Simulation summary

BiGaGe<sub>7</sub>O<sub>18</sub> (P-1, No. 2) by HSE06 -> calculated band-gap energy (incl. SOC) 2.47 eV
film of cubic CaS(100) on cubic PbS(100) by r2SCAN+rVV10 with HSE06 band edges -> valence band lineup (film measured from the substrate) -1.72 eV, conduction band lineup (film measured from the substrate) 1.23 eV
junction between In<sub>0.375</sub>Al<sub>0.625</sub>P<sub>0.9375</sub>Sb<sub>0.0625</sub> and ZnSe<sub>1−x</sub>Te<sub>x</sub> (x = 0.3125) grown on GaAs(110) by HSE06 with spin–orbit coupling (remark: this method failed a lab check: barrier for electrons) -> conduction band lineup (second layer measured from the first layer) 0.130 eV
P-3m1 BaMg2Bi2(10-11) on P31c Si3N4(10-10) by r2SCAN+rVV10 -> work of separation 1.92 J m-2, shortest distance across the interface 2.05 Å, interface dipole Δ -0.128 eV
film of cubic CuCl(110) on rhombohedral BiAlO<sub>3</sub>(11-20) by r2SCAN+rVV10 with HSE06 band edges -> valence band lineup (film measured from the substrate) 2.33 eV, conduction band lineup (film measured from the substrate) 1.01 eV
BiMgZnInO<sub>6</sub> (R3, No. 146) by derived from HSE06 and from an estimate of the branch point (r2SCAN) -> shifted branch-point energy relative to the conduction band minimum 0.93 eV
CsCl-type PrCd(100) deposited on cubic SrO(100) by r2SCAN+rVV10 -> shortest distance across the interface 2.20 Å, interface dipole Δ 2.10 eV
tetraboron carbide (P2<sub>1</sub>/m, No. 11), partner: Ag(001), face: (0 0 1) by r2SCAN+rVV10 -> work of adhesion to Ag(001) (r2SCAN+rVV10) 2.99 J m-2, wetting ratio W<sub>ad</sub>/2γ with Ag(001) (r²SCAN+rVV10) 1.17, interface energy with Ag(001) (r2SCAN+rVV10) 2.91 J m-2